Simulation summary

Task: estimate the DFT (PBEsol) result for a gold dopant on a copper site (AuCu) (site 3 of 4) in intermetallic MgY3Cu8 in Cm, no. 8 (1 in 24).
Answer: electronic DOS in a window of about ±0.4 eV centered on the Fermi energy 0.592 states/eV per atom